Within PBEsol, rhombohedral Al$_2$Zr$_6$BC in R$\bar{3}$m is found to have a N(E) within ~0.4 eV of E$_F$ of 0.495 states/eV per atom.
trigonal LuY$_3$La$_2$O$_9$ in P3m1 (-0.8% isotropic strain within the (10$\bar{1}$0) plane) was studied in PBEsol, where its average volume per atom equals 14.0 Å3/atom.
Within HSE06, rhombohedral Co$_6$Mo$_7$ in R$\bar{3}$m (+4.5% axial strain in the [1$\bar{1}$00] direction) is found to have a N(E) within ~0.4 eV of E$_F$ of 0.565 states/eV per atom, an E$_{strained}$ − E$_{unstrained}$ of 21.86 meV per atom and a tension-positive uniaxial stress of 13.39 GPa.
tetragonal CuHfZr in P4/mmm was studied in PET-OMat-S (machine-learned potential), where its softest optical mode frequency at q = 0 (negative if unstable) equals 62.15 cm^-1.
Within r2SCAN, monoclinic YS$_2$ in C2/m (using the LuS$_2$ cell parameters) is found to have an incompressibility of 96 GPa.
orthorhombic InRhMg$_2$ in Cmcm (+3.6% shear deformation between [001] and [010]) was studied in PBEsol, where its computed band gap equals 0.00 eV.
orthorhombic SnPbS$_2$ in Amm2 was studied in HSE06 (remark: doubtful), where its hole effective mass (harmonic mean over directions) equals 0.212 m_e.
Within HSE06, monoclinic Cr$_3$Sn$_2$Te$_8$ in C2/m is found to have a largest local spin magnetic moment μ$_{spin}$ of 3.370 Bohr magnetons.
Within MACE-MPA-0 (machine-learned potential), orthorhombic BiLa$_4$Mg$_4$P$_3$O$_2$ in Amm2 is found to have a formation enthalpy of -1.48 eV/atom.
Within PBEsol, Ti2Ta2CoAl7 in Imm2 (-1.5% biaxial strain in the (001) plane) is found to have a lattice constant a of 3.848 Å, a b-axis lattice constant of 3.854 Å, a c-axis lattice parameter of 24.02 Å, a theoretical density of 6.576 g/cm³, an average distance from each atom to its closest neighbor of 2.674 Å and a minimum first-shell distance around Co of 2.577 Å.
Within PBEsol+U+SOC, UH2O4 in Cmce is found to have a computed band gap of 2.59 eV.
rhombohedral Na$_2$CsP in R$\bar{3}$m was studied in PBEsol, where its average volume per atom equals 31.5 Å3/atom.